Calculations on Mg6HfO8 (space group Fm-3m) with r²SCAN yield a bulk modulus of 138 GPa.
Calculations on orthorhombic KPdGa2Ge (space group No. 20) with r2SCAN+rVV10 yield a bulk modulus of 65 GPa.
With r²SCAN, we obtain for orthorhombic ZrNbB3 (space group No. 63) a bulk modulus of 257 GPa.
With r²SCAN, we obtain for cubic Sc2InS4 (space group No. 227) a bulk modulus of 58 GPa.